Computed values

Within r²SCAN, the TaReSi(10-10) surface in P-62m (11.8 Å thick) is found to have an avg. NN distance rNN of 2.510 Å, a z_max − z_min of the slab's atomic positions of 10.31 Å and a min. internuclear distance of 2.348 Å. the Pb3SSeTe(100) surface in C2/m (19.5 Å thick) was studied in HSE, where its calculated lowest direct bandgap equals 0.905 eV. A neutral Nb-on-Zr antisite (site 2 of 2) in Zr2Ti3NbN6 in P3m1 (48-atom cell, from the pure elements) was studied in MACE-MPA-0 (machine-learned potential), where its ΔEf equals 1.39 eV. Within LDA, iron-site zinc in YFeC in P42/mmc (on 1 of 8 sublattice sites) is found to have a density of states within about 0.4 eV of the Fermi energy of 0.793 states/eV per atom, a DOS spin polarization near EF of -41.00 %, a net spin magnetization integrated over the cell of 7.989 μB and a largest single-site spin moment (m_max) of 1.618 μB.